| Crystal | Symmetry | Case | Method | Result |
|---|---|---|---|---|
| Mg$_4$AuZn$_3$ | R-3m | (10-10) facet, 6.6 Å film | DFT-LDA | WF 4.16 eV |
| pyrochlore Lu$_2$Ir$_2$O$_7$ | - | - | DFT (PBEsol) | electronic density of states near the Fermi level (within about 0.4 eV) 0.450 states/eV per atom |
| D024 TiPt$_3$ | - | Na$_{\mathrm{Pt}}$ center (site 1 of 2), 8.33% Na | DFT (r2SCAN) | cell parameter a 5.557 Å; c-axis lattice parameter 9.104 Å; ⟨d⟩ from the doped site to its 12 NNs 2.790 Å; relative change in volume per atom 0.676 % |
| TiPt2 | Immm | (010) surface, 5.7 Å film | DFT (r2SCAN) | calculated electronic band gap 0.00 eV |